Calculated properties

AgNa3Cs2F6 (space group C2) by SevenNet-l3i5 (machine-learned potential) (remark: without LO-TO splitting) → highest Γ-point phonon frequency 319 cm⁻¹
AlW8B3 (space group P422) by DFT (r2SCAN) → volume 13.0 Å3/atom
FePd3Al4 (space group P4/mmm) by DFT (r2SCAN) → volume 13.5 Å3/atom
BaPbBO3Br (space group P3), -2.4% biaxial strain in the (0001) plane by DFT (r2SCAN) → total energy per atom referenced to zero strain 6.814 meV per atom, mean in-plane normal stress in the tension-positive convention -1.971 GPa